Crystal & Symmetry & Theory & Result \\
\hline
tetragonal Ti$_{4}$NiPd & P4/mmm & r2SCAN & imaginary dielectric function ε$_{2}$ (interband only) at 3 eV 13; imaginary dielectric function ε$_{2}$ (interband only) at 5 eV 10 \\
trigonal Ni$_{2}$IrZn$_{3}$ & P-3m1 & r2SCAN & imaginary dielectric function ε$_{2}$ (interband only) at 3 eV 9.8; imaginary dielectric function ε$_{2}$ (interband only) at 5 eV 10 \\
InSn2Bi & P4/mmm & r2SCAN+rVV10 & imaginary dielectric function ε$_{2}$ (interband only) at 0.5 eV 139; imaginary dielectric function ε$_{2}$ (interband only) at 0.75 eV 52; imaginary dielectric function ε$_{2}$ (interband only) at 1 eV 54; imaginary dielectric function ε$_{2}$ (interband only) at 1.25 eV 55; imaginary dielectric function ε$_{2}$ (interband only) at 1.5 eV 42; imaginary dielectric function ε$_{2}$ (interband only) at 2 eV 24 \\
orthorhombic Sr$_{3}$SnGe$_{3}$ & Cmcm & r2SCAN & imaginary dielectric function ε$_{2}$ (interband only) at 0.5 eV 34; imaginary dielectric function ε$_{2}$ (interband only) at 0.75 eV 17; imaginary dielectric function ε$_{2}$ (interband only) at 1 eV 19; imaginary dielectric function ε$_{2}$ (interband only) at 1.25 eV 15; imaginary dielectric function ε$_{2}$ (interband only) at 1.5 eV 17; imaginary dielectric function ε$_{2}$ (interband only) at 2 eV 17 \\